{"formula": "La3Ta2N6", "sg": "I4/mmm", "xc": "optB88-vdW", "theoretical band gap [eV]": 0.0}